First-principles data

DFT-r2SCAN run on LiMgGeOsO₆ (Pnn2, no. 34) finished: volume = 10.1 Å^3/atom